DFT results

1. ordered Ga<sub>0.5</sub>Al<sub>0.5</sub>Sb in I-42d: r2SCAN+rVV10 bulk modulus K 57 GPa
2. Ca<sub>2</sub>InN in Cmcm: PBEsol bulk modulus K 48 GPa
3. La3Ru4Ir4B6 in Fmmm: r²SCAN bulk modulus K 214 GPa
4. LaZn<sub>13</sub> in Fm-3c: r²SCAN bulk modulus K 94 GPa